Q: What does LDA give for a neutral Br interstitial in Cs3RbBr4 in I4/mmm (32-atom cell, from the pure elements) (remark: doubtful: it includes the strain energy of another functional's geometry)?
A: The defect formation enthalpy ΔHf is 0.2 eV.

Q: What does TPSS give for a neutral Hf vacancy defect (site 1 of 2) in ordered HfSnS3.5Se0.5 in P3m1, #156 (relative to the pure elements, supercell of 36 atoms) (remark: doubtful: it includes the strain energy of another functional's geometry)?
A: The defect formation enthalpy ΔHf is 7.1 eV.

Task: estimate the r2SCAN+D4 result for a neutral As-on-Sb antisite defect in ordered In0.2Al0.8As0.8Sb0.2 in R3m, #160 (relative to the pure elements, supercell of 40 atoms).
Answer: defect formation enthalpy ΔHf -0.9 eV

Q: What does BEEF-vdW give for a neutral La vacancy defect (12-fold site) in La3Pt4Ge4 in Immm, #71 (relative to the pure elements, supercell of 33 atoms) (remark: doubtful: it includes the strain energy of another functional's geometry)?
A: The defect formation enthalpy ΔHf is 4.1 eV.